{"formula": "monoclinic Sc4Hf2C5", "sg": "C2/m", "xc": "r²SCAN", "bulk modulus B [GPa]": 139}
{"formula": "rhombohedral Eu3Ni7B2", "sg": "R-3m", "xc": "r²SCAN", "bulk modulus B [GPa]": 114}
{"formula": "orthorhombic CaCd(AsO4)(OH)", "sg": "Pnnm", "xc": "r²SCAN", "bulk modulus B [GPa]": 63}
{"formula": "rhombohedral KBiTe2", "sg": "R-3m", "xc": "r2SCAN+rVV10", "bulk modulus B [GPa]": 30}